At the harmonic transition-state theory on r²SCAN+rVV10//rev-vdW-DF2 level, the formation of Ir(1,5-COD)* and cyclo[C(CHCH$_3$)CHCHCHCH]* from Ir(cyclo[C(CHCH$_3$)CHCHCHCH])(1,5-COD)* on Ir(111) (cod: 1,5-cyclooctadiene) (remark: the same calculation in rev-vdW-DF2 missed its lab check on barriers; an adsorbate's ring lies on the surface, and has nearly left its metal) shows a log10 k$_f$(200 °C) in s⁻¹ of 9.2, a log10 k$_f$(300 °C) in s⁻¹ of 10.0 and a log10 k$_f$(400 °C) in s⁻¹ of 10.5.
At the optB88-vdW//rev-vdW-DF2 level, Ni(tmeda)Cl$_2$* + Al(CH$_3$)$_3$* → Ni(tmeda)Cl* + Al(CH$_3$)$_3$Cl* on the Al-terminated Ni$_2$Al$_3$(10$\bar{1}$1) surface (tmeda: tetramethylethylenediamine) (remark: the same calculation in rev-vdW-DF2 missed its lab check; only an estimate, as no saddle converged) shows a transition-state energy relative to the separately adsorbed reactants of 0.81 eV.
According to ωB97M-V//ωB97X-D3(BJ), the gas-phase oxygen transfer NbCp(CO)3 + N2O → NbOCp(CO)3 + N2 (remark: this method missed its lab check on activation energies; a far lower saddle may exist) has an activation enthalpy ΔH‡ at 298 K for the singlet pathway from isolated reactants of -48.0 kJ/mol.
According to HSE06, Si-site P (P$_{Si}$) in zircon-type ZrSiO$_4$ (charge 0, spin 1/2, about Cs symmetry, nucleus: O with 1 Si at 1.63 Å and 2 Zr at 2.09 to 2.33 Å, 2.33 Å from the atom with the most spin) (remark: this charge is never the stable one) has a ¹⁷O isotropic hyperfine coupling constant of 1.39 MHz, an anisotropic ¹⁷O hyperfine coupling constant b (A∥ = a + 2b) of -0.65 MHz, a ¹⁷O NQCC of -3.12 MHz, a η$_{EFG}$ of 0.61 and an integrated spin magnetization in the atom's Voronoi volume of 0.010 electrons.
According to r²SCAN-D4/SMD//B3LYP-D4, the H$_2$O + Cd(OH)(SH)(H$_2$O)$_2$ reaction yielding H$_2$S + Cd(OH)$_2$(H$_2$O)$_2$ in water (undissociated molecules at 1 mol/L in pure water, no explicit solvent) (remark: checked against only a few measurements) has a ΔG$_{rxn}$ at 25 °C of 68.2 kJ/mol.
According to r²SCAN, N_O defect near the interface between amorphous SiO$_2$ and the amorphous InGaZnO$_4$ beneath it (3.0 Å into the amorphous InGaZnO4 from interface 1, at a site bonded to 1 Ga + 1 In + 2 Zn) (remark: one site in one model; one charge is only metastable; the glass itself may hold the carrier; includes a wider rearrangement of the stack; not converged with the cell's size; an unsure charge correction; the same calculation in HSE06 missed its lab check) has a Fermi level above the amorphous InGaZnO$_4$ VBM at which charge states +5 and +4 have equal formation energy of 2.32 eV.
At the PBEsol level, diffusion of the B interstitial or interstitialcy along the Σ5 (310)[001] symmetric tilt grain boundary in diamond-cubic Si (charge 0) (remark: not checked against measurements; a filled level lies in the conduction band, so the defect's own charge may not be the cell's) shows a defect formation energy difference ΔE$_f$ (segregated minus in bulk Si, negative if bound) of -0.55 eV.
According to r²SCAN, zinc at the coincidence-lattice interface between Ru(0001) and the O-terminated (0001) face of α-quartz SiO$_2$ (substituting on the most open Ru site, one solute atom per 0.82 nm², matched at 13:4 surface cells, rotated by 13.9°, SiO2 strained by -0.9% and -0.9%) (remark: not checked against measurements; an idealized interface, with no sites tried inside the SiO2; may depend strongly on the coverage) has a segregation energy ΔE$_{seg}$ from a bulk Ru substitutional site (negative if bound) of -1.14 eV.
According to PBEsol, the band of the O-H stretch of OH bonded to Mg and Si (one mode per cell) at the reacting site after the step O-SiMe3* + MgCp2 → O-Mg(C5H5)* + Si(C5H5)Me3 (earlier: SiMe3(NMe2) binds at O-H and loses NMe2 as HNMe2) on (101) surface of α-cristobalite SiO$_2$ with 4.9 Q³ silanols/nm² (1.6 nm² cell) (remark: not checked against measurements; the product may have lower forms) has an integrated IR absorption intensity per cell, polarised along the surface normal of 41 km/mol.
According to PBEsol, the band of the rock of CH3 bonded to C (mixed with the Mo-N stretch of N bonded to C and Mo; the highest in wavenumber of 4 such; one mode per cell) at the reacting site after the step N-H* + Mo(NtBu)2(NMe2)2 → N-Mo(NtBu)2(NMe2)* + HNMe2 on β-Si$_3$N$_4$(0001) surface terminated with 6.0 NH$_2$ and 6.0 NH per nm² (1.5 nm² cell) (remark: not checked against measurements; the product may have lower forms) has an integrated IR absorption intensity per cell, polarised along the surface normal of 1.1 km/mol.
At the HSE06 on r²SCAN geometries level, an In atom (bonded to 6 O; 3.96 Å from the defect) at an O vacancy (charge +2; the missing O was bonded to 3 In; nearest metals In at 2.1 Å, In at 2.5 Å, In at 2.8 Å, Zn at 3.0 Å and Zn at 3.3 Å) in amorphous oxide of In and Zn in the atomic ratio 2:1 (remark: such values missed their lab check, which had only other elements; a learned potential made the glass; includes a lasting rearrangement of the glass) shows a ¹¹⁵In NQCC (C_Q) of 321 MHz.
According to ωB97X-D3(BJ), the transition state of the gas-phase abstraction Co(acac)2 + CH3 → Co(CH3C(O)CHC(CH2)O)(acac) + CH4 (quintet path; acac: acetylacetonate) has an imaginary-mode wavenumber (magnitude) of 1641 1/cm, a net charge of the first reactant fragment from Hirshfeld population analysis of -0.02 e and a net spin population on the first reactant fragment of 3.45.
According to r²SCAN, Mn diffusing by the vacancy mechanism in divanadium nitride (P$\bar{3}$1m, #162) (on V's site, paired with a vacancy of V, rich limits set by the pure elements or spontaneous vacancies, ignoring other compounds) (remark: this method missed its lab check; diffusion in real samples may be far faster) has a V-rich activation energy for diffusion via equilibrium vacancies of 5.10 eV and a N-rich activation energy for diffusion via equilibrium vacancies of 3.45 eV.
At the r²SCAN level, an O atom (bonded to 2 Ga and 1 Zn; 2.79 Å from the defect) at interstitial H (charge -1; as a hydroxyl; nearest metals Zn at 2.5 Å, Ga at 2.5 Å, Zn at 2.5 Å, Ga at 2.7 Å and Zn at 3.0 Å) in amorphous In-Ga-Zn oxide (In:Ga:Zn = 1:3:6) (remark: not checked against measurements; a learned potential made the glass; metals trap two of the electrons, and in HSE06 such forms are almost never as stable as charge +1; includes a lasting rearrangement of the glass; without the cell's charged background, about 0.2 eV higher per unit of positive charge; with the core hole its sign may differ) shows an initial-state contribution to the O 1s binding energy shift from the average over O atoms in the defect-free film of -0.33 eV and an initial-state contribution to the O 1s binding energy shift, referenced to the same atom with no defect present of -0.26 eV.
According to transition-state theory with Eckart tunneling on CCSD(T)//ωB97X-D3(BJ), the gas-phase ligand exchange SiHCl3 + GeH4 → SiH2Cl2 + GeH3Cl (remark: not checked against measurements; its basis overbinds saddles with such heavy atoms, so the barrier is probably too low) has a log₁₀[k$_∞$(100 °C)/(cm³ molec⁻¹ s⁻¹)] of -42.4, a log₁₀[k$_∞$(200 °C)/(cm³ molec⁻¹ s⁻¹)] of -36.1, a log₁₀[k$_∞$(300 °C)/(cm³ molec⁻¹ s⁻¹)] of -32.0 and a log₁₀[k$_∞$(400 °C)/(cm³ molec⁻¹ s⁻¹)] of -29.1.
At the DD-RSH-CAM level, Hf-site K (K$_{Hf}$) in 1T-hafnium disulfide (P$\bar{3}$m1, #164) shows a (+1/−1) transition level above the valence band of 0.87 eV and a (+1/−1) transition level below the conduction band of 1.19 eV.
At the r²SCAN level, a Ga atom (bonded to 5 O; 3.33 Å from the defect) at an O vacancy holding two H (charge +2; as one H on metal and a hydroxyl; the missing O was bonded to 2 In, 1 Ga and 1 Zn; nearest metals Zn at 2.0 Å, In at 2.2 Å, In at 2.3 Å, Ga at 2.5 Å and In at 3.4 Å) in amorphous 1:2:1 indium-gallium-zinc oxide (remark: not checked against measurements; a learned potential made the glass; without the cell's charged background, about 0.2 eV higher per unit of positive charge; with the core hole its sign may differ) shows an initial-state contribution to the Ga 1s binding energy shift from the average over Ga atoms in the defect-free film of 0.04 eV and an initial-state contribution to the Ga 1s binding energy shift, referenced to the same atom with no defect present of 0.17 eV.
According to HSE06 on r²SCAN geometries, a Ga atom (bonded to 4 O at 1.85 to 1.89 Å) in amorphous oxide of In and Ga in the atomic ratio 1:1 (defect-free, quenched sample 7) (remark: such values missed their lab check; a learned potential made the glass) has a ⁷¹Ga quadrupole coupling constant (C_Q) of -10.9 MHz.
According to r²SCAN molecular dynamics, the recoil ejection of O from the surface of fluorinated rutile SnO2(110), with 4.7 terminal F and 4.7 bridging F per nm² (kick along the outward normal to the O atom, which has 3 O-Sn bonds to the surface and lies 2.02 Å below the highest atom, 1.29 nm² cell at 0 K, one trajectory after a recoil of 9.171 eV) has a perpendicular kinetic energy E$_⊥$ of O at 5.19 fs of 8.45 eV, a perpendicular kinetic energy E$_⊥$ of O at 10.84 fs of 6.04 eV, a perpendicular kinetic energy E$_⊥$ of O at 16.76 fs of 3.06 eV, a perpendicular kinetic energy E$_⊥$ of O at 27.05 fs of 1.55 eV, a perpendicular kinetic energy E$_⊥$ of O at 40.04 fs of 1.01 eV and a perpendicular kinetic energy E$_⊥$ of O at 54.34 fs of 0.96 eV.
According to r²SCAN+rVV10 with HSE06 band edges, Pb-site W (W$_{Pb}$) in rock salt lead selenide (remark: a charge may not be stable; a further charge may be stable; this method missed its lab check) has a highest stable charge q of 4 e.
At the HSE06 level, Hf on Al's site next to a vacancy of Al in theta-Al2O3 (C2/m) (charge 0, spin 1, on the Al site with 4 O at a mean 1.77 Å and the Al site with 4 O at a mean 1.77 Å, about Cs symmetry, nucleus: Al with 4 O at 1.74 to 1.79 Å, 1.79 Å from the atom with the most spin, mean of 2 alike) (remark: the ground state is unsure; the isotropic part lacks core polarization) shows an a$_{iso}$(²⁷Al) of -13.7 MHz and a b(²⁷Al) = (A$_∥$ − A$_{iso}$)/2 of 0.58 MHz.
At the ωB97M-V/SMD//B3LYP-D4 level, the aqueous cleavage of the Ge-O bond of Ge(OH)3-OGe(OH)3 (a cluster model of GeO2) by F⁻ (4 further explicit waters, etchant at 1 mol/L, associative path) (remark: this method missed its lab check) shows a largest free energy barrier at 25 °C measured from the reactants or any preceding minimum of 60.4 kJ/mol, a log10(k$_{Eyring}$/s⁻¹) per bond at 25 °C with 1 mol/L etchant of 2.2 and a log_10 of the per-bond second-order Eyring rate constant (M⁻¹ s⁻¹) at 25 °C in the dilute limit of 4.8.
At the PBEsol on rescaled r²SCAN geometries level, a free-standing 0.59 nm diameter [100] nanowire of OsAl (Pm-3m) (6 atoms per repeat, as Al3Os3) (remark: not checked against measurements) shows an excess energy with respect to bulk at 0 K of 1.769 eV/atom and a surface excess energy based on nominal area at 0 K of 3.09 J/m^2.
At the harmonic transition-state theory on r²SCAN+rVV10//rev-vdW-DF2 level, the reaction Ru(Me-amd)2(CO)2* → Ru(CH3NC(CH3)NCH2)(Me-amd)(CO)2* + H* on Ru(10-15) precovered with 5.9 O per nm² (1.69 nm² cell, Me-amd: N,N'-dimethylacetamidinate) (remark: the same calculation in rev-vdW-DF2 missed its lab check on clean surfaces' barriers; the layer rearranges into a higher form than its reference, and a lower one may exist; the search may have missed a lower arrangement of the layer; may be too fast, as any rise to the separated fragments isn't counted) shows a log10 k$_f$(200 °C) in s⁻¹ of 0.9, a log10 k$_f$(300 °C) in s⁻¹ of 3.0, a log10 k$_f$(400 °C) in s⁻¹ of 4.5 and a log10 γ (reaction probability per gas-phase collision with the surface, no blocking by the layer, 300 °C) of 0.0.